Calculated properties

formula & case & functional & potential energy change ΔV at 14.13 fs along the trajectory [eV] & potential energy change ΔV at 28.37 fs along the trajectory [eV] & potential energy change ΔV at 44.06 fs along the trajectory [eV] & potential energy change ΔV at 64.56 fs along the trajectory [eV] & potential energy change ΔV at 88.56 fs along the trajectory [eV] & potential energy change ΔV at 115.56 fs along the trajectory [eV] \\
\hline
(0001)-oriented ruthenium with 1.3 × 10¹⁴ oxygen atoms/cm² added to its bare surface & recoil ejection of RuO from the surface, kick along the outward normal to the group RuO as a whole with ligands that it shared with its neighbours, which has 9 Ru-Ru and 2 O-Ru bonds to the surface and whose Ru lies 1.09 Å below the highest atom, 0.76 nm² cell at 0 K, one trajectory after a recoil of 10.3 eV & r²SCAN molecular dynamics & 1.67 & 3.31 & 4.39 & 5.56 & 7.03 & 8.30 \\